Computed values

Task: estimate the PBEsol+SOC result for bismuth iron oxide (BiFeO3) in P4mm, no. 99.
Answer: largest atomic spin magnetic moment 3.673 μ_B and largest magnitude of the atomic orbital moment μL 0.023 μ_B
Experiment gives BiFeO3 (R3c) an ordered moment of 3.75 μB (for Fe).

Task: estimate the hybrid DFT (HSE06) result for the Nb-Mn-Al compound Nb6MnAl in Pm-3, no. 200 (remark: without LO-TO splitting).
Answer: top zone-centre optical mode 320 cm⁻¹

Q: What does DFT-PBEsol give for a sheet of NbSeTe (on the lattice of MoSeTe)?
A: The electronic density of states near the Fermi level (within about 0.2 eV) is 1.508 states/eV per atom.

Q: What does DFT-PBEsol give for nickel antimonide (Ni7Sb) in P-6m2, no. 187?
A: The atomic volume is 11.4 Å3/atom.

Q: What does DFT-PBEsol give for the V-Ni compound V7Ni in I4/mmm, no. 139?
A: The K0 is 205 GPa.

Q: What does PET-OMAD-S (machine-learned potential) give for Ga2Al5P4As3 in R3m, no. 160 ((10-10) in-plane biaxial strain of +0.5%)?
A: The atomic volume is 21.5 Å3/atom.

Task: estimate the PBEsol+DMFT result for palladium silver antimonide (Pd2AgSb) in P4/mmm, no. 123.
Answer: largest persistent d-electron local moment in the paramagnet 0.000 μ_B, largest instantaneous d-shell magnetic moment 0.642 μ_B and quasiparticle mass enhancement 1.015

Task: estimate the DFT-PBEsol result for Cr4Mn2CAs in P-3m1.
Answer: formation energy per atom 0.14 eV per atom

Task: estimate the DFT (r2SCAN) result for TiAl3-type VPt3 ((100) in-plane biaxial strain of -1.5%).
Answer: electronic density of states near the Fermi level (within about 0.2 eV) 0.777 states/eV per atom, Fermi velocity averaged over the Fermi surface 3.838 10⁵ m/s, spin polarization near EF 44.74 %, largest atomic spin magnetic moment 1.250 μ_B, strain energy Es 7.673 meV/atom and ⟨σ∥⟩ (tension positive) -5.543 GPa
Experimentally, unstrained VPt3 (phase not stated) has an ordered moment of 1 μB (for V, 1.7 K, atomically ordered).

Task: estimate the optB88-vdW result for the Au-Ag-In compound AuAg2In2 in I4mm, no. 107 (remark: doubtful: the k-mesh, or the interpolation on it, may be too coarse).
Answer: electronic density of states near the Fermi level (within about 0.2 eV) 0.260 states/eV per atom

Task: estimate the DSH result for In2Al2Se3Te in Pm, no. 6.
Answer: calculated lowest direct band-gap energy E_dir 1.736 eV

Q: What does TM give for LuAuSSe in C2/m, no. 12?
A: The calculated band gap is 1.07 eV.